First-principles data

With HSE06, we obtain for ZnHgSTe in P3m1 (+1.5% biaxial strain in the (0001) plane, other dimensions held) a calculated band gap of 0.56 eV.

Calculations on an atomically thin sheet of GaInSSe (-1.5% biaxial strain in its plane) with SevenNet-0 (machine-learned potential) yield an E(ε) − E(0) of 3.348 meV per atom and an avg. in-plane σ_2D (tension > 0) of -1.161 N/m.

With PBEsol, we obtain for HgZn2SeTe2 in P3m1 (-3.6% biaxial strain in the (0001) plane) a volume of 26.9 A^3/atom.

With PET-OMat-S (machine-learned potential), we obtain for Bi2AuAgSr2 in P-6m2 a formation energy per atom of -0.65 eV atom⁻¹.

With MACE-MPA-0 (machine-learned potential), we obtain for Zn2Mn2N in Cmmm (remark: not the ground state) a bulk modulus B_0 of 88 GPa.

With PBE, we obtain for Mn2Sr3P4 in C2/c a maximum spin magnetic moment on a single atom of 2.390 μB.

With MACE-MPA-0+D3(BJ) (machine-learned potential), we obtain for Sr2ZrTiO6 in I4/m a volume of 13.1 A^3/atom.

Calculations on K4GeCS6 in Cm (on the lattice of Ag4GeCS6) with PBE yield an average nearest-neighbour interatomic distance of 2.286 angstrom and an average K-site bond length (first coordination sphere) of 3.047 angstrom.